crystal & case & method & remark & result \\
\hline
amorphous HfO$_2$ with 6.7 OH/nm² & reaction O-H* + Mo(NtBu)2(NMe2)2 → O-Mo(NtBu)2(NMe2)* + HNMe2 (Mo(NtBu)2(NMe2)2 = bis(tert-butylimido)bis(dimethylamido)molybdenum), surface cell area 2.39 nm², p = 10 Pa & transition-state theory on r2SCAN+rVV10 & this method missed its lab check on sticking probabilities; one patch of a glass that a learned potential made & activation energy for reaction out of the adsorbed state from the Arrhenius equation at 250 °C 0.20 eV; log10 of the frequency factor for reaction of the adsorbed molecule in s⁻¹ at 250 °C 13.3; lg(k/s⁻¹) for the reaction starting from the adsorbed state, 250 °C 11.4; log k$_b$ (base 10, backward reaction, s⁻¹) at 250 °C 6.1; log10 of the probability of reaction per gas-surface collision at 250 °C 0.0 \\
clean W(110) surface & reaction [C4H9S]* + SiH2I2 → I* + [C4H9S]SiH2I* at a full inhibitor layer of butanethiol (bound by BuSH → C4H9S* + ½ H2; 6.1 per nm²), less one molecule per cell,, slab cell with a surface area of 1.48 nm² & optB88-vdW//r2SCAN+rVV10 & not checked against measurements; a product has no bond to the surface, and might desorb; other bonds change too; the reference layer relaxed to a lower form & ΔE, separated reactants → adsorbed products -2.37 eV; reaction energy from the separated reactants to the separated products 0.66 eV \\